Calculated properties

Mg4LaIr2 (space group P42/mnm), (100) surface plane, 4.2 Å thick film by BEEF-vdW (remark: doubtful: it includes the strain energy of another functional's geometry) → surface energy 1.15 J m⁻²
alpha-CV2, (001) surface plane, 12.5 Å thick film by HSE06 → work function Φ 3.28 eV
MgCd4Te5 (space group R3m), (11-20) surface plane, 4.6 Å thick film by HSE06 → surface energy 0.21 J m⁻²
MgPb2Sn2Se5 (space group Imm2), neutral selenium vacancy (V_Se) (next to 4 Pb and 2 Sn), 30-atom simulation cell by HSE06 → theoretical largest E_g near the Fermi energy 0.655 eV, theoretical gap between the highest occupied and lowest unoccupied levels 0.655 eV
eta-carbide Nb3Cr3C by r2SCAN → E_f -0.13 eV atom⁻¹
Mg3RhPt2In3 (space group P31m), neutral indium on the platinum site (In_Pt), 54-atom simulation cell by HSE06 → electronic DOS in a window of about ±0.4 eV centered on the Fermi energy 0.327 states/eV per atom
La2AgSn2 (space group P4/mbm), (100) surface plane, 15.2 Å thick film by PBEsol → theoretical E_gap 0.00 eV
Pd3NiSi4 (space group Pm), neutral silicon vacancy (V_Si) (site 3 of 4), 32-atom host supercell, chemical potentials taken from the elemental phases by HSE06 (remark: doubtful: it includes the strain energy of another functional's geometry) → formation energy E_f 0.87 eV
Ir2PtNiAl4 (space group P4mm), (110) surface plane, 6.2 Å thick film by HSE06 → work function Φ 4.97 eV
Ga4Al3As7 (space group C2), neutral gallium vacancy (V_Ga) (site 1 of 2), 28-atom host supercell, chemical potentials taken from the elemental phases by MACE-MPA-0+D3(BJ) (machine-learned potential) → formation energy E_f 2.89 eV
PdAl2 (space group Pnma), gallium-on-aluminum substitution (Ga_Al) (10-fold site), substitution level 1/16 by PBEsol → energy of substitution 0.14 eV
HfZrCN (space group P3m1), neutral carbon vacancy (V_C) (site 2 of 3), 36-atom simulation cell by r2SCAN → electronic DOS in a window of about ±0.4 eV centered on the Fermi energy 0.241 states/eV per atom
K2NiF4-type Ba2SnO4, carbon-on-oxygen substitution (C_O) (next to 1 Sn), substitution level 1/20 by HSE06 → lattice constant a 4.171 angstrom, c-axis length 13.36 angstrom, mean distance between the dopant and the closest atom 2.177 angstrom, per-atom volume change ΔV/V_0 1.656 %
Ta5Nb3Mn4In4 (space group I4mm) by MACE-MPA-0 (machine-learned potential) → G_H 35.27 GPa, polycrystalline Young's modulus (Hill) 96.50 GPa, highest zone-center phonon frequency of the computed cell 231.5 cm⁻¹, mixing energy relative to Nb2MnIn and Ta2MnIn in the P4/mmm structure -0.171 meV per atom, Poisson's ratio ν_H in the Hill approximation 0.368, polycrystalline P-wave velocity 3.859 km s⁻¹
NiAuSn2 (space group Pmmn), (010) surface, 9.0 Å film by PBEsol → electronic DOS in a window of about ±0.2 eV centered on the Fermi energy 0.496 states/eV per atom
CaBiO2I (space group Cmcm) by PBEsol → theoretical E_gap 2.77 eV